{"compound": "amorphous Si2N2O with 1.7 NH2, 3.4 OH and 3.4 NH per nm²", "system": "etch step (*NH)2(*O)Si(OH) + HF(g) + NH3(g) → (*NH)(*O)SiF(OH) + *NH2 + NH3(g) (HF breaking the Si-N back bond, with NH3 as the proton's relay), at the Si that starts bonded to O at 1.62, O at 1.66, N at 1.70 and N at 1.73 Å, whose 1.73 Å bond breaks, 1.18 nm² cell", "method": "HSE06-D3(BJ)//r2SCAN+rVV10", "remark": "r2SCAN+rVV10 missed its lab check on barriers; a higher saddle may lie on the way; its edge-sharing tetrahedra may be unusually reactive; one patch of a glass that a learned potential made; one site of one small amorphous model; the surface is metastable, as it has a lower form", "relative TS energy (separated reactants = 0) [eV]": -0.52, "transition-state energy relative to the adsorbed products [eV]": 0.75}
{"compound": "a-SiC:H (42 at.% H, Si40C44H60)", "system": "reaction Si-C + HCl → Si-Cl + H-C of one molecule with one Si-C bond, at one 1.89 Å bond picked for a low product, with the attacked Si bonded to 4 C, and the leaving C to 1 H and 3 Si at angles of 84°, 113° and 116° to the bond", "method": "PBE0-D3(BJ) on r2SCAN+rVV10 geometries", "remark": "barely checked against measurements; the glass is a bond-switching model; probably about 0.2 eV too low, to judge by coupled cluster on molecules", "transition state energy ETS (referenced to the free gas and pristine glass) [eV]": 1.52, "E_act with respect to the molecule's most favorable state next to the bond [eV]": 1.53}
{"compound": "a-GeS2", "system": "reaction Ge-S + H2 → Ge-H + H-S of one molecule with one Ge-S bond, at one 2.25 Å bond picked for a low transition state, with the attacked Ge bonded to 4 S, and the leaving S to 2 Ge at an angle of 104° to the bond", "method": "rev-vdW-DF2 on r2SCAN+rVV10 geometries", "remark": "barely checked against measurements; a learned potential made the glass; other bonds change too; probably about 0.2 eV too low, to judge by coupled cluster on molecules; the highest of 2 saddles; includes a lasting rearrangement of the glass; a higher saddle may lie on the way", "transition state energy ETS (referenced to the free gas and pristine glass) [eV]": 0.65}
{"compound": "a-La2Si2O7", "system": "reaction Si-O + NH3 → Si-NH2 + H-O of one molecule with one Si-O bond, at one 1.63 Å bond picked for a low transition state, with the attacked Si bonded to 4 O, and the leaving O to 1 Si and 2 La at angles of 100° and 130° to the bond", "method": "rev-vdW-DF2 on r2SCAN+rVV10 geometries", "remark": "barely checked against measurements; a learned potential made the glass; other bonds change too; probably about 0.2 eV too low, to judge by coupled cluster on molecules; the search is unsure in glasses with a metal; the highest of 3 saddles; includes a lasting rearrangement of the glass", "transition state energy ETS (referenced to the free gas and pristine glass) [eV]": 0.50}
{"compound": "GaF3(01-12), fivefold site", "system": "ligand transfer F* + BCl3 → Cl* + BFCl2, which hands Cl to a top Ga atom (originally bonded to 5 F; already with 2 Cl in place of as many F), 2.01 nm² cell", "method": "HSE06-D3(BJ)//r2SCAN+rVV10", "remark": "r2SCAN+rVV10 missed its lab check on barriers; a higher saddle may lie on the way; other bonds change too; the saddle covers only a later part of the step", "transition-state energy vs. reactants at infinite separation [eV]": 0.74}
{"compound": "amorphous As2Se3", "system": "reaction As-Se + NH3 → As-NH2 + H-Se of one molecule with one As-Se bond, lowest found in a search over such bonds", "method": "rev-vdW-DF2 on r2SCAN+rVV10 geometries", "remark": "barely checked against measurements; a learned potential made the glass; probably about 0.2 eV too low, to judge by coupled cluster on molecules", "transition state energy ETS (referenced to the free gas and pristine glass) [eV]": 0.82}
{"compound": "Si-rich hydrogenated amorphous silicon nitride (a-SiN:H, 13 at.% H, Si52N56H16 supercell)", "system": "reaction Si-H + H2 → Si-H + H2 of one molecule with one Si-H bond, mean over 3 typical bonds", "method": "r2SCAN on r2SCAN+rVV10 geometries", "remark": "barely checked against measurements; the glass is a bond-switching model; probably about 0.2 eV too low, to judge by coupled cluster on molecules", "transition state energy ETS (referenced to the free gas and pristine glass) [eV]": 2.65, "E_act with respect to the molecule's most favorable state next to the bond [eV]": 2.41}
{"compound": "a-C:H with 36 at.% H (modeled as C96H54)", "system": "reaction C=C + HBr → C(Br)-CH of one molecule with one C=C bond, at one 1.35 Å bond picked for a low transition state, with the attacked C bonded to 1 H and 2 C, and the double bond's other C to 1 H and 2 C at angles of 118° and 125° to the bond", "method": "r2SCAN on r2SCAN+rVV10 geometries", "remark": "barely checked against measurements; the glass is a bond-switching model; probably about 0.2 eV too low, to judge by coupled cluster on molecules; the highest of 2 saddles", "transition state energy ETS (referenced to the free gas and pristine glass) [eV]": 0.72}